DFT results

- rutile TiO₂ with 2 Ti replaced by Ga and 1 by Mo in a supercell of 8 formula units, lowest-energy configuration found, zero stress, space group Imm2, ideal rutile axes a ≤ b: PBEsol (remark: not checked against measurements) lattice constant a 4.609 Å, lattice constant b 4.609 Å, lattice constant c 2.957 Å, volume per formula unit 31.39 Å³, largest deviation of a cell angle from 90° 1.7 degrees
- rhombohedral Ti₂Be₁₇ in R3̄m, rhombohedral: r²SCAN lattice constant a (hexagonal axes) 7.333 Å, lattice constant c (hexagonal axes) 10.728 Å